Simulation summary

When AlGaN₃Y (space group Imm2, orthorhombic) (on the lattice of ScGaAlN3) is calculated with GGA-PBE (remark: without LO-TO splitting), the ω_max(Γ) is 683 cm-1.

When HfO₆Pb₂Ti (space group P4/mmm, tetragonal) (at 15 GPa) is calculated with GGA-PBEsol, the lattice parameter along the a axis is 3.945 Å, the cell parameter along the c axis is 7.810 Å, the density ρ is 10.06 g/cc, the ⟨dNN⟩ is 2.090 Å, the shortest bond length from Pb to its first coordination sphere is 2.716 Å and the d_max from Pb to its first coordination shell is 2.836 Å.

When Al₂AsB₂P₃ (space group Amm2, orthorhombic) is calculated with GGA-PBE (remark: doubtful), the CBM effective mass is 0.51 mₑ.

We ran HSE06 on HLaO (space group Fddd, orthorhombic) (at 6 GPa) and found that its calculated band gap is 3.14 eV.

We ran GGA-PBE on NaLiNb2O6 (space group R32) (remark: doubtful) and found that its CBM effective mass is 0.59 mₑ.

We ran r²SCAN on Ge₂HfPt (space group Pmn2₁, orthorhombic) (+2% biaxial strain in the (001) plane) and found that its cell volume per atom is 18.2 Å³ per atom.

When CNNbTa (space group Pmm2, orthorhombic) is calculated with GGA-PBE, the E_f is -0.72 eV atom⁻¹.

We ran PBE+D3(BJ) on Mo₂S₅SeW (space group P3m1, trigonal) and found that its density ρ is 6.440 g/cc, its ⟨dNN⟩ is 2.417 Å, its lattice parameter along the a axis is 3.174 Å, its cell parameter along the c axis is 18.18 Å and its ⟨d⟩ from the W site to its 6 NNs is 2.412 Å.

We ran PET-OMat-S (machine-learned potential) on hexagonal SZn (+2% biaxial strain in the (10-10) plane) and found that its E_strained − E_unstrained is 6.449 meV/atom and its average in-plane stress (σxx + σyy)/2 (tensile > 0) is 2.487 GPa.

When Al₇GeKSr (space group P4mm, tetragonal) is calculated with PET-OMat-S (machine-learned potential), the lowest zone-centre optic mode frequency (negative when imaginary) is 31.80 cm-1.

We ran GGA-PBE on O₅SbTa (space group Pm, monoclinic) (+3.6% uniaxial strain along [010], other dimensions held) (remark: without LO-TO splitting) and found that its ω_max(Γ) is 851 cm-1.

When CaCuGaP₂ (space group I4̄m2, tetragonal) is calculated with rev-vdW-DF2, the cell volume per atom is 18.0 Å³ per atom.

When Al₂AsGaP₂ (space group Cm, monoclinic) is calculated with GFN1-xTB (tight binding), the K0 is 67 GPa.

When Ag₅PdSn₂ (space group Pmm2, orthorhombic) is calculated with r²SCAN, the E_f is -0.07 eV atom⁻¹.

We ran MACE-MPA-0 (machine-learned potential) on Al₂CoNb (space group I4̄m2, tetragonal) (remark: without LO-TO splitting) and found that its ω_max(Γ) is 354 cm-1.

We ran HSE06 on F₁₂HfWZr₂ (space group R3̄m, rhombohedral) and found that its calculated band gap is 0.00 eV.